DFT results

## HfTaNbC3 (Imm2), (010) surface, 9.0 Å film
PET-MAD-S 1.6 (machine-learned potential) results
surface energy per unit area: 1.62 J m⁻²

## C2 Ge3 Si5 (C2, #5), Bi-for-Ge substitution (Bi_{Ge}) (site 1 of 2), 1 of 9 replaced
DFT (PBE) results
substitution energy: 2.00 eV

## Ga1 S1 Se1 Tl1, two-dimensional structure
DFT-LDA results
remark: doubtful
EA: 4.96 eV

## Cd2PI (P3m1), (11-20) surface, 6.5 Å film
PET-OMAD-S+D3(BJ) (machine-learned potential) results
surface energy per unit area: 0.49 J m⁻²

## CoNiGeSi (Pmm2)
DFT (PBEsol) results
mean atomic volume: 11.9 Å3/atom

## Al2 Ga1 P3 (Cc, #9), (010) face, thickness t = 17.5 Å
HSE06@PBE results
VBM depth below vacuum: 6.05 eV

## Ge1 Mo1 Si1 (Pnma, #62), neutral Si vacancy (V_{Si}), 24 atoms per supercell
DFT (PBEsol) results
density of states within about 0.4 eV of the Fermi energy: 0.413 states/eV per atom

## Na3Bi, (10-10) film, about 9 Å thick
DFT (PBEsol) results
unit cell dimension a: 5.410 Å
lattice constant b: 9.628 Å
avg. NN distance r_NN: 3.018 Å
thickness d from the bottommost to the topmost atom: 7.586 Å

## Co1 Ni1 Si4 (C2/m, #12), (100) face, thickness t = 6.2 Å
MACE-MPA-0 (machine-learned potential) results
surface energy per unit area: 1.31 J m⁻²

## Al1 Ga2 In1 O6 (Cm, #8)
DFT (PBEsol) results
unit cell dimension a: 12.32 Å
lattice constant b: 3.073 Å
c: 5.986 Å

## spinel CdCr2O4 (Fd-3m), In substituting for Cd, 1 in 4
SCAN results
remark: doubtful: it includes the strain energy of another functional's geometry
substitution energy: 0.74 eV

## Pt2 S1 Se3 (Cm, #8), two-dimensional structure, layer count 2
r2SCAN+D3(BJ) results
avg. NN distance r_NN: 2.453 Å
thickness d from the bottommost to the topmost atom: 8.086 Å
average interlayer distance d: 5.372 Å

## GeAs, Al substituting for Ge (site 3 of 3) in a sheet, 16.7% Al
rev-vdW-DF2 results
WF: 5.35 eV

## MgZn3Cl8 (P1), S substituting for Cl (site 4 of 8), 1 in 16
r2SCAN meta-GGA results
unit cell dimension a: 6.106 Å
lattice constant b: 6.518 Å
c: 7.781 Å
mean dopant–neighbour distance over the 2 closest atoms: 2.280 Å
volumetric strain based on volume per atom: -0.863 %

## Br4 Cs2 Ge1 I2 Pb1 (I4/mmm, #139)
DFT (PBE) results
electron band mass: 0.09 mₑ

## In1 N4 Sc3 (P4/mmm, #123)
PET-OMat-S (machine-learned potential) results
mean atomic volume: 11.9 Å3/atom